| formula | space group | case | functional | result |
|---|---|---|---|---|
| YInBi2 | P4/mmm | (110) surface, 5.9 Å film | HSE06 | DOS within ~0.2 eV of EF 0.402 states/eV per atom |
| α-elemental tin | Fd-3m | Rh substitutional (Rh_Sn), 1/32 substitution | PBEsol | DOS within ~0.4 eV of EF 0.245 states/eV per atom |